Computed values

formula  space group  system  theory  remark  result  measured
YNbO4  P-4m2  -  PBEsol  -  crystal density 6.041 g/cc; mean nearest-neighbour (NN) spacing 2.088 Å; lattice parameter along the a axis 3.555 Å; unit cell dimension c 5.347 Å; mean distance between the yttrium site and the 4 closest atoms 2.164 Å  YNbO4 (C2/c): density 5.52 g/cm³
GaIn3O6  R3  -  PBE  -  crystal density 6.826 g/cc; mean nearest-neighbour (NN) spacing 2.077 Å; lattice parameter along the a axis 5.455 Å; unit cell dimension c 14.45 Å; mean distance between the gallium site and the 6 closest atoms 2.057 Å  -
Sc2AlN3  I4/mmm  -  LDA  -  crystal density 4.339 g/cc; mean nearest-neighbour (NN) spacing 2.080 Å; lattice parameter along the a axis 3.074 Å; unit cell dimension c 12.88 Å; mean distance between the aluminum site and the 6 closest atoms 2.135 Å  -
ZrSiGe2  Cm  -  PBE  -  crystal density 5.412 g/cc; mean nearest-neighbour (NN) spacing 2.583 Å; lattice parameter along the a axis 16.18 Å; unit-cell edge length b 3.734 Å; unit cell dimension c 10.63 Å; angle β between the conventional lattice vectors a and c 130.7 deg  -
Ba2SnZrO6  P4/mmm  -  PBEsol  -  crystal density 6.682 g/cc; mean nearest-neighbour (NN) spacing 2.243 Å; lattice parameter along the a axis 4.175 Å; unit cell dimension c 8.278 Å; mean distance between the tin site and the 6 closest atoms 2.075 Å  -
Pd3TeSe5  P31m  -  PBEsol  -  crystal density 7.735 g/cc; mean nearest-neighbour (NN) spacing 2.534 Å; lattice parameter along the a axis 6.590 Å; unit cell dimension c 4.805 Å; mean distance between the palladium site and the 6 closest atoms 2.549 Å  -
In4AsP3  Cm  ordered, space group Cm, 46% unlike pairs  PBE  -  crystal density 4.796 g/cc; mean nearest-neighbour (NN) spacing 2.589 Å; lattice parameter along the a axis 13.93 Å; unit-cell edge length b 8.485 Å; unit cell dimension c 10.12 Å; angle β between the conventional lattice vectors a and c 133.4 deg  -
Ta2NbP3  P-62c  -  PBEsol  -  crystal density 8.643 g/cc; mean nearest-neighbour (NN) spacing 2.419 Å; lattice parameter along the a axis 6.152 Å; unit cell dimension c 6.420 Å; mean distance between the phosphorus site and the 5 closest atoms 2.470 Å  -
Au2SiCO  Amm2  -  PBEsol  -  crystal density 10.92 g/cc; mean nearest-neighbour (NN) spacing 2.004 Å; lattice parameter along the a axis 10.89 Å; unit-cell edge length b 2.563 Å; unit cell dimension c 9.812 Å; mean distance between the silicon site and the 9 closest atoms 2.791 Å  -
ZrTaF6  Fm-3m  -  PBEsol  -  crystal density 4.546 g/cc; mean nearest-neighbour (NN) spacing 2.045 Å; lattice parameter along the a axis 8.263 Å; mean distance between the tantalum site and the 6 closest atoms 2.039 Å  -
Ga2NAs  R3m  -  PBEsol  -  crystal density 5.698 g/cc; mean nearest-neighbour (NN) spacing 2.089 Å; lattice parameter along the a axis 3.574 Å; unit cell dimension c 18.05 Å; mean distance between the nitrogen site and the 4 closest atoms 2.081 Å  -
Sr2SnTiO6  P4/mmm  -  PBEsol  -  crystal density 5.774 g/cc; mean nearest-neighbour (NN) spacing 2.120 Å; lattice parameter along the a axis 3.984 Å; unit cell dimension c 7.933 Å; mean distance between the tin site and the 6 closest atoms 2.013 Å  -
Sr2HfTiO6  Fm-3m  -  r2SCAN  -  crystal density 6.406 g/cc; lattice parameter along the a axis 8.020 Å; closest interatomic contact involving titanium 1.953 Å  -
ZrTiS4  Pmmn  -  r2SCAN  -  crystal density 3.153 g/cc; mean nearest-neighbour (NN) spacing 2.417 Å; lattice parameter along the a axis 3.568 Å; unit-cell edge length b 4.945 Å; unit cell dimension c 15.96 Å; mean distance between the sulfur site and the 2 closest atoms 2.448 Å  -
SnPbTe2  P4/nmm  -  PBEsol  -  crystal density 7.462 g/cc; mean nearest-neighbour (NN) spacing 3.152 Å; lattice parameter along the a axis 4.501 Å; unit cell dimension c 12.77 Å; mean distance between the tellurium site and the 6 closest atoms 3.186 Å  -
GaInAsSb  Pmm2  -  PBEsol  -  crystal density 5.572 g/cc; mean nearest-neighbour (NN) spacing 2.582 Å; lattice parameter along the a axis 4.287 Å; unit-cell edge length b 4.327 Å; unit cell dimension c 6.125 Å; mean distance between the indium site and the 4 closest atoms 2.711 Å  -
AlBAs2  P-4m2  -  PBEsol  -  crystal density 4.318 g/cc; mean nearest-neighbour (NN) spacing 2.216 Å; lattice parameter along the a axis 3.647 Å; unit cell dimension c 5.427 Å; mean distance between the arsenic site and the 4 closest atoms 2.279 Å  -
Sn4CdSTe4  R3m  -  PBE  -  crystal density 6.185 g/cc; mean nearest-neighbour (NN) spacing 3.077 Å; lattice parameter along the a axis 4.425 Å; unit cell dimension c 53.67 Å; mean distance between the cadmium site and the 6 closest atoms 2.995 Å  -
Hg4Se3S  P-43m  (001) plane strained biaxially by -1.2%  PBEsol  -  crystal density 7.961 g/cc; mean nearest-neighbour (NN) spacing 2.595 Å; minimum first-shell coordination distance d_min of S 2.562 Å; longest center-to-vertex distance in the S coordination polyhedron 2.562 Å; lattice strain perpendicular to the (001) planes 1.809 %  -
HfTe2  P-3m1  -  rev-vdW-DF2  -  crystal density 8.056 g/cc; mean nearest-neighbour (NN) spacing 2.883 Å; lattice parameter along the a axis 3.930 Å; unit cell dimension c 6.681 Å; mean distance between the hafnium site and the 6 closest atoms 2.883 Å  a = 3.951, c = 6.659 Å (CdI2 type)
Ge2Sn2SeTe3  P4/mmm  -  PBE  -  crystal density 6.056 g/cc; mean nearest-neighbour (NN) spacing 3.030 Å; lattice parameter along the a axis 4.335 Å; unit cell dimension c 12.32 Å; mean distance between the germanium site and the 6 closest atoms 3.071 Å  -
NbRhCoAg  Pmmm  -  PBEsol  -  crystal density 10.64 g/cc; mean nearest-neighbour (NN) spacing 2.668 Å; lattice parameter along the a axis 3.550 Å; unit-cell edge length b 3.983 Å; unit cell dimension c 4.001 Å; mean distance between the rhodium site and the 12 closest atoms 2.722 Å  -
RuTe2  Pa-3  -  PBEsol  doubtful  crystal density 9.028 g/cc  density 9.066 g/cm³ (pyrite)
Pb2SSe  Pmmn  at 1.5 gigapascals  rVV10  -  crystal density 7.750 g/cc; mean nearest-neighbour (NN) spacing 2.996 Å; mean distance between the lead site and the 3 closest atoms 3.022 Å  -